Computed values

According to r2SCAN, P incorporated on the Hf sublattice in monoclinic hafnium dioxide (charge +1) (remark: such values missed their lab check) has a defect-induced change in the 1s binding energy of one oxygen atom 3.4 Å from the center of the defect (initial-state model, relative to the perfect crystal) of 0.19 eV, an oxygen 1s initial-state core-level shift (CLS) in binding energy with respect to the pristine crystal, for the one atom with the lower value among 2 inequivalent types 3.5 Å from the center of the defect of 0.10 eV and an O 1s BE shift vs. defect-free bulk in the initial-state approximation (single atom 3.5 Å from the defect centre, higher-valued of 2 environments at this distance) of 0.29 eV.
At the rev-vdW-DF2 level, a single Cu dopant replacing a host atom 2.3 Å under the Pt(111) surface shows a height h of Cu above the top atoms of the bare surface of -2.31 angstrom, a deviation of the copper atom from the regular lattice position of 0.01 angstrom, a nearest Cu–Pt separation of 2.75 angstrom, a Cu Bader charge of 0.45 e and a maximum host-atom displacement Δr_max of 0.08 angstrom.